LaAgHf2N4 in P-3m1, trigonal by DFT-r2SCAN => net magnetic moment μ 0.00 Bohr magnetons per atom
TiNbB4 in P6/mmm, hexagonal by DFT-r2SCAN => electron-phonon resistivity at 300 K 6.5 μΩ cm